Si0.5Ge0.5(100)-(2×1) with its dimer atoms each bearing one H, etch step (*Ge)2(*SiH)GeH + Cl2(g) → (*Ge)2GeHCl + *SiHCl (Cl2 breaking the Ge-Si dimer bond), cell area 1.22 nm² | HSE06-D3(BJ)//r2SCAN+rVV10 (remark: not checked against measurements; one random arrangement of the alloy) | adsorption energy before reaction (negative if bound) -0.24 eV | reaction energy (from the separated reactants to the product) -3.27 eV
α-cristobalite SiO2(101) with 4.9 single silanols per nm², etch step (*O)3SiF + CH2F2(g) → (*O)2SiF2 + *OCH2F (CH2F2 breaking the Si-O back bond), 1.63 nm² cell | ωB97M-V//r2SCAN+rVV10 (remark: not checked against measurements) | adsorption energy before reaction (negative if bound) -0.38 eV | reaction energy (from the separated reactants to the product) 0.22 eV